Simulation summary

crystal; space group; case; functional; remark; result
wurtzite AlN with 4.17% of the anions replaced by As; -; free of stress, Al48N46As2 per cell, coherent 180° polarization switching through the hexagonal layered form; PBEsol; not checked against measurements; "switching barrier Eb 262.5 meV per formula unit; energy difference between the reversed and initial states at fixed dopant positions 0.0 meV per formula unit; Psp (half the switching charge along c) 128.9 μC cm⁻²"
gaseous Sc(SMe)3⁻; -; doublet, anion of: tris(methanethiolato)scandium; ωB97X-D3(BJ); -; "r(Sc-S) (center to ligand) 2.485 Å; S–Sc–S angle 120 degrees"
hexagonal SiC (4H, P6₃mc) with 1.3×10²¹ Ti atoms/cm³ occupying 2.78% of the C positions; -; uncharged dopants in a regular array, each on a quasi-cubic site next to 4 silicon atoms, r2SCAN lattice as before doping, mirror-only site symmetry, SOC ignored; HSE06 on r2SCAN geometries; not checked against measurements; "centroid of the lowest Ti d-derived conduction-band level above the VBM 3.40 eV; lower edge of the lowest Ti d band in the conduction band relative to the VBM 3.38 eV; upper edge of the lowest Ti d-derived band in the conduction band, above the VBM 3.41 eV; filling fraction of the lowest-lying Ti d state in the conduction band 0.0 %; Ti site-projected fraction of the lowest Ti d-like CB state 36 %"
aqueous Al-O scission with F⁻ as the etching species (AlCl2(H2O)-OAl(OH)2(H2O) cluster for Al2O3); -; with 3 extra explicit water molecules and 1 M etchant, route where the new group first attaches to the metal; ωB97M-V/C-PCM//B3LYP-D4; "this method missed its lab check; includes the metal's uptake of water; the metal may hold too few waters; forms with a further bridge, which can be much lower, were left out"; "ΔG(separated reactants → reactant complex) at 25 °C -61.5 kJ/mol; ΔG at 25 °C from the separated reactants to the first transition state (Al–F bond formation with hydrogen transfer) -30.2 kJ/mol; ΔG of the intermediate vs. separated reactants (bond intact, new ligand other than H2O on the metal, 25 °C) -103.3 kJ/mol; Gibbs free energy change ΔG on going from the separated reactants to the second TS (Al–O scission) at 25 °C -47.1 kJ/mol; ΔG of the product complex vs. separated reactants (25 °C) -84.0 kJ/mol"
m-HfO2; -; W on the Hf site next to C on the O site, charge +1, spin 1/2, on the O site with 4 Hf at a mean 2.20 Å, about C1 symmetry, nucleus: C with 1 W at 1.91 Å and 3 Hf at 2.33 to 2.44 Å, part of the defect and with the most spin; PBEsol on HSE06 geometries; this charge is never the stable one; "carbon-13 contact hyperfine coupling 34.4 MHz; ¹³C anisotropic hyperfine parameter b (A∥ = a + 2b) 49.6 MHz; N↑ − N↓ in the atom's Voronoi cell 0.598 electrons"
clean (2 × 1) Si(001) surface; -; band of the wag of BH2 bonded to Si and Sn (one mode per cell) at the reacting site after the step BH3(g) → BH2* + H* (at the two atoms of one dimer (bare Si and bare Sn)), 2.4 nm² surface cell; PBEsol; "not checked against measurements; the product may have lower forms"; infrared intensity per cell for polarization perpendicular to the surface 0.0 km/mol
lone Co adatom on the Mo-alloyed Ta(110) surface, with Mo in 25% of top-layer sites; -; -; r2SCAN+rVV10; "functionals disagree on its spin; the added element's arrangement is assumed"; "nearest Mo neighbor distance at the minimum-energy binding site 2.42 Å; perpendicular height over the clean surface's highest atom, in the most favorable site 1.67 Å; Bader charge at the preferred adsorption site -0.48 e; magnitude of the adatom's Hirshfeld magnetic moment (spin only) at the lowest-energy site 1.78 μ_B"
W on Ga's site near the interface of amorphous Al2O3 on β-Ga2O3(-201); -; 0.3 Å into the β-Ga2O3 from interface 1; HISS; "one site in one model; shallow levels aren't counted"; "favored defect charge state with the Fermi level at EV of β-Ga2O3 3 e; stable charge with the Fermi level at the CBM of β-Ga2O3 1 e"
Ga2O3 in the amorphous state; -; "O atom (bonded to 3 Ga; 3.74 Å from the defect) at interstitial H (charge +1; as a hydroxyl; nearest metals Ga at 2.3 Å, Ga at 2.6 Å, Ga at 2.7 Å, Ga at 2.7 Å and Ga at 2.9 Å)"; LAK on r2SCAN geometries; "such values missed their lab check; a learned potential made the glass"; ¹⁷O quadrupole coupling constant (C_Q) 5.77 MHz
clean (110)-oriented InP surface; -; "reaction Si2H6(g) → SiH3* + SiH3* (dissociative adsorption; SiH3 goes to the In atom and SiH3 to the P atom) at two bonded surface atoms (bare In and bare P), cell area 1.47 nm²"; r2SCAN+rVV10; its k-points omit Γ, so the gap may be too wide; "E_HOMO (slab, vs. vacuum, before reaction) -5.61 eV; vacuum-aligned lowest empty level of the slab before the surface reaction -3.66 eV; highest occupied level of the slab relative to the vacuum level after the reaction and removal of any gaseous product -5.60 eV; slab ε_LUMO referenced to the vacuum level (after the step, any evolved gas removed) -3.58 eV"
Ga-Zn-O in the amorphous phase (Ga:Zn at. ratio 5:1); -; "Ga atom (with a share of the trapped electrons; neighbours O at 1.89, 1.93 and 2.00 Å; nearest metal Zn at 2.45 Å; 3.59 Å from the defect) at interstitial H (charge -1; as a hydroxyl; nearest metals Ga at 2.3 Å, Ga at 2.6 Å, Ga at 2.7 Å, Zn at 3.0 Å and Ga at 3.2 Å)"; r2SCAN; "such values missed their lab check; a learned potential made the glass; metals trap two of the electrons; includes a lasting rearrangement of the glass; the sign means little, as η is near 1"; "⁷¹Ga quadrupole coupling constant (C_Q) 28.0 MHz; asymmetry parameter of the nuclear quadrupole interaction 0.95"
the sublimation 1/4 Mg4(OiPr)4(Me)4(s) → MgC4H10O(g); -; molecular crystal, space group P2/c, 2 formula units per primitive cell; rev-vdW-DF2; this method missed its lab check on differences between like compounds; zero-point energy change on sublimation -5.9 kJ/mol
Ni2Si; Pnma, orthorhombic; He trapped at a vacancy of Si, He coordination: 10 Ni, includes vacancy creation, reference states: gaseous He, pure element for removed Si; RPBE on rescaled r2SCAN geometries; not checked against measurements; "energy of solution ΔE_sol (ZPE not included) 3.95 eV; solution energy with zero-point vibrational energy (ZPVE) evaluated at the r2SCAN level 4.03 eV"
abstraction Ga(CH3)3(g) + F(g) → Ga(CH2)(CH3)2(g) + HF(g); -; -; ωB97X-D3(BJ); -; "Hirshfeld partial charge on the Ga atom of the first product 0.49 e; new F–H bond length in the second product 0.93 Å; second-product Mayer bond order for the newly created F–H bond 0.97; q_Hirshfeld(F) in product 2 -0.22 e"
amorphous Ta2O5 with a surface OH density of 4.7 nm⁻²; -; "C atom (in C9H17N2Zr; bonded to H, 2 C and Zr; one of 5 alike) of the adsorbed product of the step O-H* + ZrCp(NMe2)3 → O-Zr(C5H5)(NMe2)2* + HNMe2, at a coverage of 0.79/nm²"; PBEsol ΔSCF on r2SCAN+rVV10 geometries; "not checked against measurements; one small patch, and a learned potential made the glass; the surface is metastable, as it has a lower form; the product may have lower forms"; core-level C 1s binding-energy shift relative to C bonded to H, 2 C and Zr in gaseous ZrCp(NMe2)3 -0.29 eV
4H-SiC; -; Ti on the Si site next to Si on the C site, 4H polytype, charge -1, spin 1/2, on the quasi-cubic site of C and the quasi-cubic site of Si, about Cs symmetry, nucleus: Si with 3 C at 1.88 to 1.89 Å and 1 Si at 2.17 Å, 3.82 Å from the atom with the most spin, mean of 2 alike; DD-PBE0 on HSE06 geometries; -; N↑ − N↓ in the atom's Voronoi cell 0.008 electrons
reaction of aqueous Ag(C3H4N2)(OH) with C3H3N2⁻ to form Ag(C3H3N2)2⁻ and H2O; -; ligand, in any protonation state: pyrazole; LC-ωPBE-D3(BJ)/SMD//B3LYP-D4 with no outer waters; "the same calculation in ωB97M-V/SMD missed its lab check; the method's mean absolute error on like measurements is 10.4 log units"; log K for binding at 25 °C 9.9
pristine (101) facet of anatase TiO2; -; Cl atom (bonded to Cl, and to Ti of the surface) of intact adsorbed Cl2, at a coverage of 0.86/nm²; r2SCAN ΔSCF on r2SCAN+rVV10 geometries; "not checked against measurements; less sure, as electrons probably drifted into a level that the hole pulls down"; "Cl 2p3/2 BE shift (reference: Cl attached to Cl in Cl2 vapor) -1.22 eV; screening contribution to the Cl 2p3/2 binding energy shift vs. Cl bonded to Cl in gaseous Cl2 -2.16 eV"
In-Zn-O in the amorphous phase (In:Zn at. ratio 1:2); -; "O atom (neighbours Zn at 1.96 Å (which has 4 O), Zn at 2.09 Å (4 O), Zn at 2.10 Å (4 O), In at 2.21 Å (5 O); 3.03 Å from the defect) at an O vacancy (charge +2; the missing O was bonded to 4 Zn; nearest metals Zn at 2.0 Å, Zn at 2.4 Å, Zn at 2.8 Å, Zn at 2.8 Å and Zn at 3.1 Å)"; r2SCAN with half a core hole; "such values missed their lab check; a learned potential made the glass; includes a lasting rearrangement of the glass"; "change in oxygen K-edge X-ray absorption onset energy from that of the same atom without the defect 0.28 eV; change in oxygen K-edge X-ray absorption centroid energy from that of the same atom without the defect -0.15 eV"
o-ZrO2 (Pca2_1) anion-doped with Se on 3.12% of the anion sublattice; -; supercell of Zr32O62Se2, σij = 0 for all components; HSE06; not checked against measurements; "bulk modulus (Voigt–Reuss–Hill average) 192 GPa; Hill average of the shear modulus, μH 91 GPa"
single Nb atom on freestanding 1T-PtSe2 monolayer with two Se vacancies at nearest sites on opposite faces; -; as adsorbed; r2SCAN+rVV10; -; "electrons lost by Nb according to Bader charge analysis 1.66 e; Hirshfeld atomic spin moment, Nb 0.03 μ_B; total magnetization 1 μ_B; nearest-neighbor Nb–Pt distance 2.40 Å; nearest-neighbor Nb–Se distance 2.49 Å"
In-Zn-O in the amorphous phase (In:Zn at. ratio 2:1); -; "In atom (bonded to 5 O; 3.53 Å from the defect) at an O vacancy holding one H (charge -1; as H on metal; the missing O was bonded to 3 In and 1 Zn; nearest metals In at 1.8 Å, In at 2.3 Å, Zn at 2.7 Å, In at 3.7 Å and In at 3.8 Å)"; LAK on r2SCAN geometries; "such values missed their lab check, which had only other elements; a learned potential made the glass; it may ionize in a larger cell; metals trap two of the electrons, and in HSE06 such forms are almost never as stable as charge +1; the sign means little, as η is near 1"; C_Q(¹¹⁵In) -242 MHz
gaseous PCl2(SMe); -; name: dichloro(methanethiolato)phosphine; binary-encounter-Bethe (BEB) theory on G0W0 levels//ωB97X-D3(BJ); not checked against measurements; electron energy at the peak of the ionisation cross section 66 eV
wurtzite ZnO; P63mc; Co on Zn's site, neutral, 3 unpaired electrons; HSE06; -; "on-site spring constant k_min of cobalt in the most compliant direction 11.6 eV/Å²; middle eigenvalue of the on-site force-constant matrix of Co 12.3 eV/Å²; Co self-force constant along the stiffest principal axis 12.3 eV/Å²"